[rVV10] Hf2VS3Se3 (R3): heat of formation = -1.21 eV atom⁻¹
[r2SCAN] Na2AgBr3 (sodium silver bromide) (Immm), constrained to the Na2AgCl3 lattice: average distance from each atom to its closest neighbor = 2.787 Å, ⟨dNN⟩ (Br site, 6-fold coordination) = 2.793 Å
[r2SCAN] PtPd3Ge2Si2 (Amm2): calculated density = 9.871 g/cm^3, average distance from each atom to its closest neighbor = 2.495 Å, a-axis length = 3.466 Å, unit-cell edge length b = 6.884 Å, c = 10.09 Å, ⟨dNN⟩ (Pd site, 6-fold coordination) = 2.569 Å
[PBEsol] Zn2Si2P2SbAs (P1): heat of formation = -0.16 eV atom⁻¹
[PET-OMAD-S (machine-learned potential)] Mg4TaNbN6 (C2): heat of formation = -1.20 eV atom⁻¹
[r2SCAN] Ba2SrP2O6 (C2/m), constrained to the Ba2SrB2O6 lattice (remark: without LO-TO splitting): maximum zone-center phonon frequency (no LO-TO splitting) = 982 cm⁻¹
[LDA+SOC] chalcopyrite magnesium germanium diarsenide, at 1.5 GPa: frequency of the lowest Γ-point optical mode (negative values denote imaginary frequencies) = 59.25 cm⁻¹
[r2SCAN] YLuInF7 (yttrium lutetium indium fluoride) (Amm2): frequency of the lowest Γ-point optical mode (negative values denote imaginary frequencies) = -68.83 cm⁻¹, average electronic part of the relative permittivity = 2.554, n∞ (orientational average) = 1.598
[HSE06] In2Al3As5 (indium aluminum arsenide) (I-4m2), at 1 GPa (remark: without LO-TO splitting): maximum zone-center phonon frequency (no LO-TO splitting) = 383 cm⁻¹
[optPBE-vdW] Si (Ia-3), +1.5% biaxial strain in the (110) plane (remark: doubtful: differences from other cells or methods may come from unequal k-meshes, smearings or other settings; without LO-TO splitting): maximum zone-center phonon frequency (no LO-TO splitting) = 426 cm⁻¹ [lab value: unstrained Si (Fd-3m): highest zone-centre phonon 520 cm⁻¹ (Raman scattering)]
[optB88-vdW] zirconium monotelluride (P4/nmm) (remark: without LO-TO splitting): maximum zone-center phonon frequency (no LO-TO splitting) = 190 cm⁻¹
[PET-MAD-S 1.6 (machine-learned potential)] SnZnS2 (tin zinc sulfide) (P-3m1): V/N = 20.3 Å³/atom
[PBEsol] cubic BZO (Pm-3m), under +3% shear between [110] and [001]: static εr = 77.8 [lab value: unstrained BaZrO3 (perovskite, Pm-3m): static permittivity 43 (298 K)]
[OFR2] Zn4SSeTe2 (Amm2): hole effective mass mh* harmonically averaged over directions = 0.248 m₀
[DD-RSH-CAM] HRhS2 (Pmn21), (010) in-plane biaxial strain of -2%: calculated lowest direct bandgap = 1.793 eV
[PBEsol] SrCuAgTe2 (strontium copper silver telluride) (I-4m2): highest Γ-point phonon frequency of the simulation cell = 155.7 cm⁻¹, mixing energy relative to SrAg2Te2 and SrCu2Te2 in the I4/mmm structure = 34.46 meV atom⁻¹
[r2SCAN] Sc2GeTe (R3m): resistivity–mean free path product in the basal plane = 82.12 10⁻¹⁶ Ω m², c-axis resistivity–mean free path product = 53.34 10⁻¹⁶ Ω m², ΔE relative to P63/mmc = 93.97 meV atom⁻¹
[PBEsol] CsMg4PAs2 (P4/mmm), at 3 GPa (remark: doubtful): average electronic part of the relative permittivity = 7.889, n∞ (orientational average) = 2.809
[AK13] Rb2CaCdF6 (rubidium calcium cadmium fluoride) (Fm-3m): calculated lowest direct bandgap = 8.004 eV
[r2SCAN+D4] Ca2CdZnSe4 (calcium cadmium zinc selenide) (Amm2): static εr = 8.1
[HSE06] Be2GeTiP4 (I-4): V/N = 18.0 Å³/atom
[MACE-MPA-0 (machine-learned potential)] LaPd2Ga intermetallic (R-3m), constrained to the LaNi2Ga lattice (remark: without LO-TO splitting): maximum zone-center phonon frequency (no LO-TO splitting) = 252 cm⁻¹
[PBEsol] Al2B3N5 (I-4m2): static εr = 9.4
[r2SCAN] Co4Pt5 (I4/mmm) (remark: without LO-TO splitting): maximum zone-center phonon frequency (no LO-TO splitting) = 222 cm⁻¹